First-principles data

## Hg3 Te4 Tl2 [C2/c, monoclinic]
r2SCAN+rVV10 results
density ρ: 8.67 g/cm^3
formation energy ΔEcp relative to the most competing phases: -17 meV per atom
cohesive energy (E_coh): 2.10 eV/atom

## Al2 Ge2 O7 [C2/c, monoclinic], interstitial carbon atom
r2SCAN, against HSE06's band edges results
donor transition level below the conduction band minimum: 3.28 eV
acceptor level above the VBM: 4.42 eV
deepest defect energy level (above the VBM or below the CBM, whichever is closer): 2.34 eV

## Cu1 Ge3 Tb2 [Fmmm, orthorhombic]
DFT (r2SCAN) results
formation energy per atom: -0.76 eV/atom

## B2 Mg2 Rh5 Si1 [P4/mbm, tetragonal]
DFT (r2SCAN) results
magnetic moment per atom: 0.00 μB per atom

## Zr8C4O3 [C2/m], interstitial He
DFT (r2SCAN) results
He binding energy (one added atom): -2.75 eV
volume change on inserting one He atom: 4.6 Å^3
change in total cell magnetisation on addition of one helium atom: 0.00 Bohr magnetons

## (1 0 1)-oriented C1 Fe1 Th1 surface [P42/mmc, tetragonal]
DFT (r2SCAN) results
remark: on (101), next to Fe
Ea(NH3* dissociation, r2SCAN): 0.94 eV
energy of the NH3 dissociation transition state with the r2SCAN functional: -0.436 eV

## Hf24 Mn1 Si15 [Imm2, orthorhombic], Mn at infinite dilution
DFT (r2SCAN) results
remark: with the Mn on Hf
dissolution energy of the dopant: 0.26 eV
dopant solution energy at the solubility limit: 0.71 eV
solute misfit volume ΔV: -5.8 Å^3
dopant–vacancy binding energy: 0.45 eV

## (1 1 2)-oriented Al2 La1 Pd2 surface [P4/nmm, tetragonal]
r2SCAN+rVV10 results
surface formation energy: 1.39 J m⁻²